Relaxed structures from a DFT study of these cases:
- MoO2Br2 adsorbed on a full inhibitor layer of butanethiol (bound by BuSH → C4H9S* + ½ H2; 6.1 per nm²) on bare W(110)
- the reaction MoO2Br2 → MoO2Br* + Br* at a full inhibitor layer of butanethiol (bound by BuSH → C4H9S* + ½ H2; 6.1 per nm²) on bare W(110)
- the reaction [C4H9S]* + MoO2Br2 → Br* + [C4H9S]MoO2Br at a full inhibitor layer of butanethiol (bound by BuSH → C4H9S* + ½ H2; 6.1 per nm²) on bare W(110)
- MoO2Br2 adsorbed on a full inhibitor layer of butanethiol (bound by BuSH → C4H9S* + ½ H2; 6.1 per nm²), less one molecule per cell, on bare W(110)
- the reaction [C4H9S]* + MoO2Br2 → Br* + [C4H9S]MoO2Br* at a full inhibitor layer of butanethiol (bound by BuSH → C4H9S* + ½ H2; 6.1 per nm²), less one molecule per cell, on bare W(110)
- the reaction MoO2Br2 → MoO2Br2* (between the inhibitors) at a full inhibitor layer of butanethiol (bound by BuSH → C4H9S* + ½ H2; 6.1 per nm²), less one molecule per cell, on bare W(110)

They can include metastable forms and reference structures, such as a clean host or a free molecule. Learned potentials proposed many of the starting structures, and made any amorphous part.

A slab (Br2C32H72MoO2S8W84), relaxed in r2SCAN+rVV10 with the first 42 atoms held:
201
Lattice="12.9382 0 0 -5.9863 11.47 0 0 0 30" pbc="T T F"
W 3.862 0.273 6
W 11.586 0.819 6
W 6.373 1.365 6
W 1.159 1.912 6
W 8.883 2.458 6
W 3.669 3.004 6
W -1.545 3.55 6
W 6.179 4.096 6
W 0.965 4.643 6
W 8.69 5.189 6
W 3.476 5.735 6
W -1.738 6.281 6
W 5.986 6.827 6
W 0.772 7.374 6
W 8.497 7.92 6
W 3.283 8.466 6
W -1.931 9.012 6
W 5.793 9.558 6
W 0.579 10.104 6
W -4.635 10.651 6
W 3.09 11.197 6
W 0 0 8.235
W 7.724 0.546 8.235
W 2.51 1.092 8.235
W 10.235 1.639 8.235
W 5.021 2.185 8.235
W -0.193 2.731 8.235
W 7.531 3.277 8.235
W 2.317 3.823 8.235
W 10.042 4.37 8.235
W 4.828 4.916 8.235
W -0.386 5.462 8.235
W 7.338 6.008 8.235
W 2.124 6.554 8.235
W -3.09 7.101 8.235
W 4.635 7.647 8.235
W -0.579 8.193 8.235
W 7.145 8.739 8.235
W 1.931 9.285 8.235
W -3.283 9.832 8.235
W 4.441 10.378 8.235
W -0.772 10.924 8.235
W 3.694 2.988 10.449
W -1.764 6.284 10.447
W 5.993 6.801 10.439
W 3.119 11.208 10.449
W 3.873 0.274 10.49
W 11.586 0.825 10.495
W 6.381 1.362 10.456
W 1.153 1.909 10.482
W 8.878 2.458 10.465
W -1.546 3.548 10.521
W 6.166 4.081 10.475
W 0.962 4.647 10.494
W 8.68 5.188 10.461
W 3.469 5.723 10.498
W 0.754 7.35 10.483
W 8.484 7.931 10.458
W 3.262 8.47 10.476
W -1.933 9.004 10.461
W 5.791 9.566 10.465
W 0.576 10.107 10.453
W -4.624 10.638 10.455
W 7.748 0.524 12.595
W 7.528 3.334 12.63
W 2.345 3.675 12.573
W 10.003 4.389 12.648
W -3.12 7.108 12.619
W 4.664 7.624 12.565
W -0.605 8.217 12.64
W 1.89 9.276 12.595
W -0.795 10.838 12.634
W 6.915 11.446 12.605
W 2.537 1.062 12.674
W -0.511 5.494 12.718
W 7.302 6.031 12.655
W 7.134 8.79 12.675
W -3.322 9.849 12.691
W 10.188 1.663 12.797
W 5.051 2.181 12.814
W -0.153 2.803 12.758
W 4.83 4.888 12.765
W 2.092 6.482 12.788
W 4.398 10.37 12.776
O 3.869 6.367 13.95
S 6.235 0.689 14.389
S 11.988 1.252 14.42
S 1.114 4.706 14.366
S 9.059 3.04 14.532
S -1.614 6.935 14.521
S 6.875 7.457 14.718
S -3.828 11.137 14.722
S 4.347 3.53 14.752
O 4.387 10.209 14.783
Mo 4.667 8.416 14.886
Br 1.9 8.335 15.006
H -3.941 7.776 15.737
H -2.062 4.022 15.795
H -1.672 10.88 15.811
H 6.491 3.525 15.91
H 9.397 4.986 15.901
H 5.745 5.125 15.901
H 3.662 1.053 15.991
C 9.799 3.973 15.976
C -2.565 11.458 16.048
C 5.557 4.063 16.067
C 1.491 5.183 16.128
H 2.535 5.502 16.087
C -1.338 7.858 16.135
C 7.985 7.877 16.13
H -0.318 8.236 16.104
H -2.025 8.705 16.093
C 6.585 0.942 16.186
C -0.655 1.361 16.234
H 7.344 1.726 16.177
H 0.433 1.436 16.305
H 0.868 6.059 16.31
H 7.798 8.938 16.309
H 1.995 10.791 16.375
H -1.099 2.306 16.545
H 5.672 1.326 16.64
H 6.215 10.738 16.718
H 10.665 0.087 16.86
H 1.9 3.236 16.923
H 0.357 10.386 16.865
C 1.113 11.179 16.893
C 11.738 0.205 17.043
H 0.219 3.741 17.07
C 1.252 4.094 17.14
H 9.687 2.217 17.21
H -1.069 6.004 17.2
C 9.423 3.279 17.272
H 8.263 6.096 17.327
C -1.567 6.971 17.34
Br 4.264 7.54 17.343
H 4.395 2.871 17.444
H 8.336 3.317 17.388
C 4.922 3.834 17.428
H -2.631 6.75 17.439
H 6.655 6.787 17.408
C 7.714 7.043 17.372
H -3.397 10.027 17.42
C -3.143 11.093 17.402
H 1.898 0.157 17.551
H 4.16 4.603 17.575
C 7.456 0.042 18.345
H 8.373 0.641 18.354
H -1.776 3.827 18.424
H -1.258 10.864 18.406
C 11.999 0.441 18.53
H 4.044 0.999 18.545
H 6.576 3.015 18.525
C 10.07 3.894 18.509
H 6.543 4.769 18.487
H 9.839 4.962 18.546
H 0.048 7.749 18.51
C 5.91 3.883 18.586
C 1.505 4.6 18.559
H 2.507 5.03 18.624
C -1.038 7.635 18.609
H 7.53 8.767 18.624
C -2.199 11.403 18.559
H 0.14 0.455 18.714
C 8.05 7.802 18.653
H -3.82 8.04 18.686
H -1.442 8.652 18.674
H 2.34 9.559 18.741
H 6.676 0.677 18.781
H 11.639 1.44 18.802
H 0.817 5.425 18.769
H 5.653 9.857 19.14
C 1.643 10.265 19.201
H 0.686 9.754 19.328
H 4.26 10.905 19.303
H 2.013 2.666 19.39
C 5.345 10.868 19.414
H 0.317 3.104 19.594
C 1.336 3.501 19.597
H 9.804 2.162 19.8
C 9.601 3.236 19.8
H 8.524 3.365 19.931
C 5.215 3.902 19.94
H -0.998 5.852 19.856
C -1.369 6.879 19.889
H 6.558 6.879 19.912
C 7.638 7.044 19.907
C -2.788 11.036 19.914
H 4.586 4.791 20.037
H 8.124 6.065 19.959
H -3.043 9.974 19.956
H 2.281 0.127 20.107
H 4.572 3.025 20.066
H -2.448 6.831 20.054
H 2.018 10.514 20.196
H 5.583 11.027 20.468
H 1.552 3.863 20.604
H 10.099 3.67 20.669
H -2.089 11.244 20.725
H 5.933 3.909 20.762
H -0.921 7.367 20.757
H 7.901 7.596 20.812

A slab (Br2C32H72MoO2S8W84), relaxed in r2SCAN+rVV10 with the first 42 atoms held:
201
Lattice="12.9382 0 0 -5.9863 11.47 0 0 0 30" pbc="T T F"
W 3.862 0.273 6
W 11.586 0.819 6
W 6.373 1.365 6
W 1.159 1.912 6
W 8.883 2.458 6
W 3.669 3.004 6
W -1.545 3.55 6
W 6.179 4.096 6
W 0.965 4.643 6
W 8.69 5.189 6
W 3.476 5.735 6
W -1.738 6.281 6
W 5.986 6.827 6
W 0.772 7.374 6
W 8.497 7.92 6
W 3.283 8.466 6
W -1.931 9.012 6
W 5.793 9.558 6
W 0.579 10.104 6
W -4.635 10.651 6
W 3.09 11.197 6
W 0 0 8.235
W 7.724 0.546 8.235
W 2.51 1.092 8.235
W 10.235 1.639 8.235
W 5.021 2.185 8.235
W -0.193 2.731 8.235
W 7.531 3.277 8.235
W 2.317 3.823 8.235
W 10.042 4.37 8.235
W 4.828 4.916 8.235
W -0.386 5.462 8.235
W 7.338 6.008 8.235
W 2.124 6.554 8.235
W -3.09 7.101 8.235
W 4.635 7.647 8.235
W -0.579 8.193 8.235
W 7.145 8.739 8.235
W 1.931 9.285 8.235
W -3.283 9.832 8.235
W 4.441 10.378 8.235
W -0.772 10.924 8.235
W 3.694 2.988 10.448
W -1.764 6.283 10.446
W 5.993 6.801 10.441
W 3.873 0.274 10.491
W 11.586 0.824 10.496
W 6.381 1.361 10.456
W 1.153 1.91 10.482
W 8.877 2.457 10.464
W -1.547 3.548 10.521
W 6.166 4.081 10.475
W 0.961 4.647 10.494
W 8.68 5.186 10.461
W 3.469 5.722 10.501
W 0.754 7.35 10.481
W 8.484 7.932 10.457
W 3.262 8.47 10.476
W -1.933 9.005 10.46
W 5.79 9.566 10.465
W 0.576 10.107 10.453
W -4.623 10.639 10.455
W 3.118 11.208 10.45
W 7.745 0.525 12.598
W 7.526 3.333 12.631
W 2.346 3.672 12.576
W 9.999 4.386 12.646
W -3.123 7.109 12.614
W 4.661 7.624 12.569
W -0.605 8.218 12.634
W 1.888 9.272 12.596
W -0.794 10.839 12.638
W 6.916 11.447 12.604
W 2.535 1.061 12.675
W -0.513 5.5 12.718
W 7.303 6.03 12.656
W 7.135 8.791 12.676
W -3.322 9.848 12.693
W 10.19 1.663 12.799
W 5.051 2.178 12.815
W -0.152 2.81 12.759
W 4.831 4.887 12.765
W 2.095 6.486 12.786
W 4.398 10.367 12.774
O 3.87 6.36 13.948
S 6.232 0.691 14.395
S 11.993 1.261 14.416
S 1.113 4.713 14.365
S 9.053 3.032 14.535
S -1.621 6.933 14.515
S 4.333 3.523 14.748
S 6.884 7.453 14.717
S -3.841 11.135 14.723
O 4.416 10.224 14.781
Mo 4.687 8.431 14.89
Br 1.926 8.349 15.015
H -3.934 7.794 15.741
H -2.057 4.031 15.771
H -1.683 10.94 15.831
H 6.477 3.534 15.903
H 9.406 5.003 15.871
H 5.722 5.13 15.897
H 3.577 1.078 16.037
C 9.804 3.989 15.958
H -2 8.741 16.042
C 3.383 0.003 16.07
C 5.541 4.066 16.064
C 1.488 5.2 16.123
H 2.533 5.517 16.08
C -1.322 7.887 16.103
C 7.99 7.877 16.132
H -0.299 8.253 16.057
C 6.564 0.945 16.198
C -0.651 1.389 16.226
H 7.317 1.734 16.197
H 0.436 1.475 16.297
H 0.866 6.079 16.296
H 7.786 8.934 16.318
H 1.972 10.792 16.383
H -1.102 2.334 16.526
H 5.642 1.321 16.641
H 6.24 10.773 16.741
H 10.679 0.106 16.863
H 1.897 3.262 16.94
H 0.339 10.393 16.898
C 1.097 11.186 16.909
C 11.749 0.239 17.049
H 0.215 3.766 17.077
C 1.247 4.121 17.146
H 9.691 2.25 17.217
H -1.069 6.056 17.209
C 9.432 3.315 17.267
H 8.303 6.099 17.323
C -1.555 7.031 17.33
Br 4.289 7.556 17.344
H 4.387 2.869 17.444
H 8.346 3.36 17.387
C 4.912 3.833 17.427
H 6.676 6.746 17.393
H -2.621 6.824 17.439
C 7.728 7.03 17.367
H -3.316 9.966 17.43
C -3.181 11.053 17.409
H 1.801 0.007 17.522
H 4.15 4.601 17.58
H 8.368 0.675 18.34
C 7.461 0.06 18.352
H -1.758 3.861 18.408
C 12.002 0.506 18.531
H 6.573 3.013 18.514
C 10.089 3.941 18.493
H 6.537 4.767 18.481
H 9.87 5.011 18.517
H 0.075 7.813 18.475
H -1.314 11.059 18.482
C 3.667 0.009 18.594
H 3.791 1.098 18.574
C 5.906 3.879 18.581
C 1.496 4.646 18.559
H 2.497 5.08 18.62
C -1.012 7.716 18.58
H -1.401 8.741 18.625
H 7.474 8.735 18.631
H 0.143 0.559 18.714
C 8.032 7.792 18.654
H -3.848 8.072 18.691
H 2.388 9.595 18.737
H 6.68 0.685 18.801
H 11.612 1.498 18.786
H 0.806 5.473 18.756
H 5.717 9.923 19.175
C 1.688 10.29 19.209
H 4.295 10.934 19.324
H 2.006 2.725 19.422
H 0.744 9.763 19.357
C 5.381 10.93 19.433
H 0.309 3.162 19.612
C 1.327 3.561 19.613
H 9.811 2.229 19.81
C 9.614 3.304 19.793
H 8.537 3.44 19.919
C 5.217 3.893 19.938
H -0.982 5.96 19.863
H 6.578 6.798 19.906
C -1.346 6.99 19.877
C 7.651 7.008 19.902
C -2.909 11.055 19.933
H 4.583 4.777 20.039
H 8.176 6.05 19.95
H -2.425 6.952 20.044
H -2.996 9.967 19.996
H 2.075 0 20.069
H 4.581 3.012 20.066
H 2.08 10.55 20.195
H 5.617 11.112 20.484
H 1.539 3.939 20.615
H 10.111 3.749 20.657
H -0.894 7.491 20.735
H 5.94 3.904 20.757
H 7.889 7.564 20.812
H -2.291 11.39 20.768

A slab (Br2C32H72MoO2S8W84), relaxed in r2SCAN+rVV10 with the first 42 atoms held:
201
Lattice="12.9382 0 0 -5.9863 11.47 0 0 0 30" pbc="T T F"
W 3.862 0.273 6
W 11.586 0.819 6
W 6.373 1.365 6
W 1.159 1.912 6
W 8.883 2.458 6
W 3.669 3.004 6
W -1.545 3.55 6
W 6.179 4.096 6
W 0.965 4.643 6
W 8.69 5.189 6
W 3.476 5.735 6
W -1.738 6.281 6
W 5.986 6.827 6
W 0.772 7.374 6
W 8.497 7.92 6
W 3.283 8.466 6
W -1.931 9.012 6
W 5.793 9.558 6
W 0.579 10.104 6
W -4.635 10.651 6
W 3.09 11.197 6
W 0 0 8.235
W 7.724 0.546 8.235
W 2.51 1.092 8.235
W 10.235 1.639 8.235
W 5.021 2.185 8.235
W -0.193 2.731 8.235
W 7.531 3.277 8.235
W 2.317 3.823 8.235
W 10.042 4.37 8.235
W 4.828 4.916 8.235
W -0.386 5.462 8.235
W 7.338 6.008 8.235
W 2.124 6.554 8.235
W -3.09 7.101 8.235
W 4.635 7.647 8.235
W -0.579 8.193 8.235
W 7.145 8.739 8.235
W 1.931 9.285 8.235
W -3.283 9.832 8.235
W 4.441 10.378 8.235
W -0.772 10.924 8.235
W 6.39 1.371 10.431
W 3.683 2.983 10.429
W 6.16 4.108 10.425
W -1.755 6.289 10.446
W 8.478 7.929 10.433
W -1.937 8.993 10.432
W 0.554 10.129 10.426
W -4.627 10.637 10.442
W 3.868 0.267 10.456
W 11.588 0.818 10.523
W 1.159 1.908 10.528
W 8.873 2.459 10.46
W -1.538 3.558 10.548
W 0.966 4.633 10.495
W 8.695 5.18 10.461
W 3.451 5.738 10.519
W 5.979 6.827 10.466
W 0.755 7.372 10.482
W 3.286 8.462 10.494
W 5.783 9.56 10.512
W 3.096 11.21 10.482
W 1.88 9.339 12.549
W -0.78 10.942 12.545
W 2.565 1.042 12.633
W 5.04 2.143 12.614
W 7.526 3.27 12.589
W 4.893 4.867 12.604
W 7.314 5.983 12.615
W -3.07 7.116 12.59
W 7.159 8.714 12.612
W -3.27 9.775 12.635
W 10.191 1.605 12.683
W 2.453 3.699 12.725
W -0.47 5.551 12.681
W 2.133 6.519 12.742
W -0.556 8.243 12.701
W 7.708 0.53 12.772
W -0.134 2.768 12.774
W 9.963 4.388 12.771
W 4.603 7.564 12.775
W 4.459 10.329 12.811
W -5.901 11.373 12.753
S 0.898 4.501 14.342
S 11.872 1.257 14.366
O 3.218 6.925 14.421
S 8.908 2.964 14.496
S 4.186 3.467 14.519
S -2.188 5.986 14.496
S 6.418 7.323 14.498
S -4.13 11.034 14.528
Mo 2.9 8.839 14.759
O 4.401 9.942 14.762
S 1.784 11.244 15.08
Br 0.172 8.318 15.241
H -0.579 10.867 15.332
H 3.614 0.738 15.713
H 5.905 1.023 15.806
H 5.846 4.693 15.76
H 8.038 8.564 15.793
C 2.557 0.584 15.936
H 2.06 1.556 15.89
H 4.268 5.474 15.871
H -2.802 7.749 15.922
C 6.979 8.351 15.949
H 6.406 9.275 15.853
C 0.162 11.43 15.913
C 4.788 4.515 15.951
H 7.971 4.585 15.965
C 8.228 3.536 16.14
C 1.279 5.049 16.072
H 2.359 5.171 16.079
H 0.84 6.045 16.115
C 11.929 1.42 16.189
H 7.306 2.958 16.244
C -2.747 6.685 16.164
H 9.177 6.299 16.283
H 0.057 1.431 16.417
H 11.529 2.42 16.357
H 10.126 0.41 16.802
H 5.532 10.846 16.756
C 11.198 0.386 17.016
H 1.226 3.164 17.113
H 10.108 3.812 17.129
H -0.3 4.034 17.112
H -0.845 6.736 17.141
C 0.783 4.162 17.185
C 6.691 7.632 17.249
H -3.098 10.373 17.213
C -3.655 11.318 17.241
H 5.125 2.868 17.282
C 9.14 3.34 17.325
H 3.492 3.489 17.327
C 4.542 3.797 17.261
H 7.253 6.69 17.288
H 5.628 7.375 17.287
H -4.712 11.041 17.334
C -1.874 6.464 17.379
Br 2.973 8.366 17.408
H 0.615 9.992 17.448
C 0.17 10.987 17.366
H 9.327 2.273 17.47
H -1.872 5.418 17.692
H -0.871 10.891 17.699
H 7.937 0.539 17.958
H 6.472 1.478 18.193
H -2.458 8.37 18.172
C 6.896 0.471 18.291
H 3.786 1.005 18.338
H 5.932 4.999 18.375
H 8.334 4.997 18.433
H 8.101 8.748 18.443
H 6.489 9.433 18.387
C 2.753 0.664 18.459
C 11.485 0.671 18.493
H 2.142 1.572 18.506
C 4.898 4.66 18.467
C 1.133 4.787 18.535
H 4.286 5.569 18.453
C -2.348 7.343 18.538
C 7.038 8.489 18.461
C 8.525 3.929 18.592
H 2.216 4.915 18.604
H 0.722 5.799 18.576
H 12.544 0.463 18.692
H 11.357 1.742 18.689
H 7.548 3.465 18.758
H -3.345 7.023 18.861
H 4.663 10.272 19.23
H 9.562 0.165 19.346
H -0.409 7.729 19.424
C 4.621 11.341 19.445
C 6.837 0.025 19.744
H 1.065 2.968 19.728
H -0.459 3.841 19.665
C 0.625 3.968 19.712
H 10.36 4.236 19.704
C -1.386 7.335 19.718
H -2.737 10.457 19.738
H 5.347 3.019 19.82
C 9.392 3.744 19.828
C 4.714 3.911 19.781
H 5.613 7.572 19.803
C 6.682 7.798 19.77
C -3.372 11.347 19.755
H 3.679 3.58 19.905
H 7.225 6.854 19.878
H 1.312 10.51 19.86
H -4.402 11.012 19.905
H 9.578 2.685 20.024
H -1.238 6.324 20.105
H -0.186 11.422 20.086
H 7.358 0.721 20.406
H 10.905 0.029 20.484
H -1.763 7.951 20.538
H 2.903 0.477 20.621
H 4.968 4.54 20.637
H 6.924 8.422 20.633
H 8.917 4.171 20.713
H 0.863 4.451 20.662

A slab (BrC28H63S7W84), relaxed in r2SCAN+rVV10 with the first 42 atoms held:
183
Lattice="12.9382 0 0 -5.9863 11.47 0 0 0 30" pbc="T T F"
W 3.862 0.273 6
W 11.586 0.819 6
W 6.373 1.365 6
W 1.159 1.912 6
W 8.883 2.458 6
W 3.669 3.004 6
W -1.545 3.55 6
W 6.179 4.096 6
W 0.965 4.643 6
W 8.69 5.189 6
W 3.476 5.735 6
W -1.738 6.281 6
W 5.986 6.827 6
W 0.772 7.374 6
W 8.497 7.92 6
W 3.283 8.466 6
W -1.931 9.012 6
W 5.793 9.558 6
W 0.579 10.104 6
W -4.635 10.651 6
W 3.09 11.197 6
W 0 0 8.235
W 7.724 0.546 8.235
W 2.51 1.092 8.235
W 10.235 1.639 8.235
W 5.021 2.185 8.235
W -0.193 2.731 8.235
W 7.531 3.277 8.235
W 2.317 3.823 8.235
W 10.042 4.37 8.235
W 4.828 4.916 8.235
W -0.386 5.462 8.235
W 7.338 6.008 8.235
W 2.124 6.554 8.235
W -3.09 7.101 8.235
W 4.635 7.647 8.235
W -0.579 8.193 8.235
W 7.145 8.739 8.235
W 1.931 9.285 8.235
W -3.283 9.832 8.235
W 4.441 10.378 8.235
W -0.772 10.924 8.235
W 3.865 0.27 10.466
W 11.586 0.825 10.47
W 6.385 1.359 10.458
W 1.165 1.901 10.514
W 8.859 2.471 10.45
W 3.673 2.99 10.462
W -1.543 3.546 10.471
W 6.173 4.095 10.472
W 0.955 4.637 10.487
W 8.691 5.184 10.469
W 3.471 5.72 10.503
W -1.755 6.281 10.457
W 5.982 6.819 10.47
W 0.778 7.373 10.476
W 8.484 7.917 10.458
W 3.272 8.46 10.453
W -1.923 8.998 10.458
W 5.787 9.566 10.493
W 0.577 10.095 10.472
W -4.627 10.637 10.458
W 3.088 11.196 10.472
W 7.761 0.574 12.646
W 10.204 1.59 12.593
W 5.038 2.158 12.629
W 4.84 4.901 12.634
W -0.425 5.4 12.627
W 7.329 6.016 12.641
W 7.14 8.717 12.646
W -3.29 9.808 12.616
W 4.423 10.332 12.616
W -0.762 10.911 12.63
W 2.518 1.069 12.656
W -0.185 2.744 12.692
W 7.556 3.274 12.694
W 10.052 4.384 12.678
W 2.161 6.653 12.667
W -3.078 7.094 12.672
W 4.615 7.627 12.691
W -0.592 8.198 12.654
W 1.882 9.278 12.673
W 2.318 3.762 12.783
W 6.953 11.405 12.759
S 11.761 1.347 14.377
S 1.238 5.288 14.369
S 4.064 3.351 14.499
S 6.242 7.296 14.485
S -4.239 11.019 14.515
S -1.691 7.328 14.701
S 8.903 3.618 14.757
Br 0.954 10.778 14.828
H 8.77 5.963 15.369
H -1.817 9.63 15.501
H 6.568 9.354 15.713
H 1.941 1.586 15.823
H 5.772 4.437 15.767
H 9.495 0.472 15.924
H 3.426 0.615 15.883
C 4.7 4.352 15.945
C 8.57 5.035 15.911
H 4.256 5.349 15.876
C 2.337 0.578 15.972
C 6.733 8.308 15.982
C -1.96 8.655 15.973
H 7.806 8.142 16.109
C 11.41 1.37 16.183
H 7.508 5.008 16.164
C 1.236 5.411 16.201
H -3.002 8.574 16.296
H 4.78 10.789 16.299
H 11.029 2.379 16.359
H -0.552 4.278 16.448
H 0.775 6.382 16.393
C 10.385 0.319 16.545
H 2.282 5.446 16.511
H 0.912 3.321 16.566
H -0.574 1.243 16.696
H 0.032 8.486 16.736
C 0.467 4.283 16.848
H -2.465 5.027 16.896
H 4.862 7.999 16.982
C -0.995 8.422 17.119
H 4.846 2.634 17.209
C 4.382 3.627 17.237
C 9.415 4.939 17.167
C 5.933 7.883 17.194
H 3.301 3.456 17.308
H -3.745 10.387 17.326
H -5.209 11.335 17.272
C -4.115 11.415 17.269
H 6.097 6.816 17.38
H -1.124 7.398 17.496
H 9.282 3.955 17.634
H 9.206 7.011 17.7
H 2.043 10.997 17.814
H -0.985 10.422 17.902
C 10.004 0.388 18.02
H 3.307 9.814 18.131
H 9.629 1.393 18.245
C 9.054 6.032 18.171
C -1.159 9.405 18.271
H 6.06 9.738 18.272
H 2.018 1.767 18.406
C 0.446 4.43 18.368
H 5.935 4.579 18.379
H 7.984 5.97 18.4
C 6.304 8.683 18.439
C 2.962 10.821 18.379
C 2.329 0.721 18.499
H 3.423 0.735 18.532
C 4.86 4.384 18.471
H 4.372 5.365 18.507
H 10.896 0.248 18.643
H 0.087 5.434 18.622
H 7.391 8.644 18.582
H -2.196 9.378 18.628
H -1.456 3.45 18.71
H 1.474 4.375 18.75
H -0.069 2.373 18.837
C -0.422 3.384 19.054
H 0.823 9.088 19.086
H -2.014 6.046 19.269
C -0.215 9.095 19.425
H 2.718 10.843 19.443
C -3.085 5.958 19.464
H 4.516 8.19 19.565
C 5.602 8.175 19.69
H 0.681 0.137 19.783
C 1.775 0.131 19.789
H 5.093 2.652 19.755
C 4.586 3.62 19.761
H -0.433 8.111 19.849
H 3.517 3.43 19.885
H 5.895 7.145 19.909
H -3.892 10.564 19.915
H 9.69 5.006 19.975
H -0.42 3.512 20.138
H -3.364 6.76 20.152
H -0.301 9.83 20.228
H 4.93 4.175 20.635
H 5.845 8.785 20.563
H 2.108 0.693 20.664
